Compound, Symmetry, Functional, Remark, Formation energy [eV per atom], measured
tetragonal Nb2RuAg, P4/mmm, RPA@r2SCAN, -, 0.1, -
orthorhombic TiMo, Imma, optB88-vdW, doubtful: it includes the strain energy of another functional's geometry, -0.1, -
cubic NiCu2Al, F-43m, vdW-DF-C09, -, -0.3, -
rhombohedral Zr2AuAl3, R-3m, HSE06 hybrid DFT, -, -0.7, -
rhombohedral RuIr3O8, R-3, DFT-LDA, -, -1.2, -
tetragonal Mg2AuGaSe4, I-42m, HSE06 hybrid DFT, -, -0.9, -
orthorhombic BeSnPAs, I212121, r2SCAN meta-GGA, -, -0.3, -
cubic Pt2AgSn, Fm-3m, r2SCAN-L, -, -0.2, -
triclinic Sn5Ge3, P1, GGA-PBEsol, -, 0.1, -
Co2RhAl3, P4/mmm, r2SCAN+rVV10, doubtful: it includes the strain energy of another functional's geometry, -0.8, -
hexagonal potassium peroxide (KO), P63/mmc, DFT-LDA, -, -1.3, "K2O2 (Cmce): formation enthalpy = -494.1 kJ/mol, or -1.28 eV/atom (298.15 K)"
orthorhombic BaZnAuGa2, Imm2, r2SCAN+SOC, -, -0.5, -